DFT results

Task: estimate the PBEsol result for interstitial N in cubic BAs [F-43m] (charge -1) (remark: from a small supercell, whose images affect the defect strongly; rough, as an atom is too loosely held to be harmonic; rough, as it relaxed to another structure than r2SCAN's; that move may be an artifact of one k-point; rough, as its distortion may be an artifact of one k-point).
Answer: stretching force constant between N and B (the nearest B) 31.4 eV/Å², stretching force constant between N and As (the nearest As) 25.6 eV/Å², stretching force constant between N and As (the 2nd nearest As) 2.9 eV/Å² and stretching force constant between N and B (the 2nd nearest B) 1.9 eV/Å²